Task: estimate the r2SCAN+rVV10 result for an O vacancy near the interface of amorphous SiO2 on β-Ga2O3(-201) (6.1 Å into the β-Ga2O3 from interface 1, total charge 0, reaction: the O vacancy + H2 → 2 H on its cations) (remark: one path at one site in one model; the H2 is bound to the site; not checked against measurements).
Answer: energy of the transition state with respect to the neutral site plus free H₂ 2.15 eV and formation energy of the final state from the neutral site and gas-phase H₂ 0.53 eV

Task: estimate the HISS result for the oxygen vacancy (V_O) close to the interface of ZnO(11-20) with amorphous Al₂O₃ (2.3 Å into the ZnO from interface 1, total charge 0, reaction: the O vacancy + H2 → 2 H on its cations) (remark: one path at one site in one model; more than one step, with one saddle converged; not checked against measurements).
Answer: energy of the transition state with respect to the neutral site plus free H₂ 2.12 eV